* α-cristobalite SiO2(101) with 4.9 single silanols per nm², band of the skeletal bend at CH bonded to two C and Hf (the lower in wavenumber of 2 such; 2 modes per cell) at the reacting site before the step O-Hf(C5H5)(OH)2* + H2O → O-Hf(OH)3* + CpH (earlier: HfCp(NMe2)3 binds at O-H and loses NMe2 as HNMe2, then H2O replaces the grafted group's NMe2 with OH, releasing HNMe2 (twice)), 1.6 nm² cell: DFT (PBEsol) (remark: not checked against measurements) infrared intensity (per cell, field normal to the surface) 0.5 km/mol
* AlH(CH3)2 on Al/Ir-terminated IrAl(110) with 2.9 preadsorbed CH2CHCH2 per nm², simulation cell of 1.02 nm² in the surface plane: rev-vdW-DF2 (remark: this method missed its lab check on clean surfaces) adsorption energy (negative if bound) -2.85 eV
* Ru(0001) with a quarter monolayer of atomic oxygen adsorbed at hcp hollows in a (2×2) arrangement, Cl atom (bonded to Nb; one of 2 alike) of intact adsorbed NbCl5, coverage = 0.99/nm2: PBEsol ΔSCF on r2SCAN+rVV10 geometries (remark: not checked against measurements) core-level Cl 2p3/2 binding-energy shift (relative to Cl bonded to Nb in gaseous NbCl5, a mean over 5 such atoms, after adding the adsorbate-free surface's work function) -2.87 eV
* cleavage of the Si–C bond in Si(CH3)(OH)2-CH3, a molecular model of low-k organosilicate glass, by aqueous HF, microsolvated by 3 additional H2O, c(etchant) = 1 mol/L, dissociative path: ωB97M-V/SMD//B3LYP-D4 (remark: this method missed its lab check; no saddle was found, so a constrained structure stands in for it) Gibbs energy of the second transition state relative to the separated reactants (Si-F forms and 2 H transfers, 25 °C) 121.5 kJ/mol
* anatase (titanium dioxide), magnesium incorporated on the titanium sublattice next to nitrogen incorporated on the oxygen sublattice, q = 0, S = 1/2, approximate Cs symmetry: hybrid DFT (HSE06) net spin on all the Mg atoms 0.00 electrons, net spin on all the N atoms 0.68 electrons, net spin on all the O atoms 0.35 electrons, net spin on all the Ti atoms -0.02 electrons
* α-alumina (No. 167), carbon incorporated on the oxygen sublattice next to calcium incorporated on the aluminum sublattice, charge -1, spin 1, about C1 symmetry, nucleus: O with 3 Al at 1.81 to 1.98 Å and 1 Ca at 2.27 Å, 2.71 Å from the atom with the most spin: PBEsol on HSE06 geometries isotropic ¹⁷O hyperfine coupling a -11.0 MHz, axial ¹⁷O hyperfine coupling b (A∥ = a + 2b) -4.79 MHz, quadrupole coupling eQVzz/h of ¹⁷O 2.89 MHz, net spin on the atom (in its Voronoi cell) 0.058 electrons
* amorphous indium gallium oxide with an atomic In:Ga ratio of 1:2, O atom (bonded to 2 In and 2 Ga; 2.49 Å from the defect) at interstitial H (charge +1; as a hydroxyl; nearest metals Ga at 2.3 Å, In at 2.6 Å, In at 2.6 Å, Ga at 2.7 Å and Ga at 2.7 Å): DFT (r2SCAN) (remark: not checked against measurements; a learned potential made the glass; without the cell's charged background, about 0.2 eV higher per unit of positive charge; with the core hole its sign may differ) initial-state O 1s binding-energy shift (relative to its element's mean in the defect-free film) -0.17 eV, initial-state O 1s binding-energy shift (relative to the same atom without the defect) 0.01 eV
* copper (No. 225), unsupported 1.07-nm-thick nanosheet with (100) faces, made, 6-atomic-layer slab, ordered Cl adsorption on the top side at a coverage of 7.8 × 10¹⁴ atoms/cm², conduction along [011] at 300 K: RPBE on rescaled r2SCAN geometries (remark: not checked against measurements) ballistic conductance per width (Fermi level shifted by -0.2 eV) 11.6 G₀/nm, ballistic conductance per width (Fermi level shifted by -0.1 eV) 9.74 G₀/nm, ballistic conductance per width (Fermi level shifted by +0.1 eV) 11.5 G₀/nm, ballistic conductance per width (Fermi level shifted by +0.2 eV) 13.1 G₀/nm